DFT results

With rev-vdW-DF2, we obtain for CFC(O)O on the (0001) surface of ruthenium a shortest adsorbate-to-substrate O–Ru bond distance of 2.00 Å, a shortest adsorbate-to-substrate C–Ru bond distance of 2.08 Å, a r_max(O–C), adsorbate-internal bonds of 1.34 Å, a r(C–C) within the adsorbate of 1.51 Å and a d(C–F) in the adsorbate of 1.42 Å.